Computed values

With r²SCAN+D3(BJ), we obtain for WTa2S2Te4 in P3m1 a ΔEf of -0.43 eV/atom.
With PET-OMat-S (machine-learned potential), we obtain for Pt6Al in R-3 a ΔEf of -0.26 eV/atom.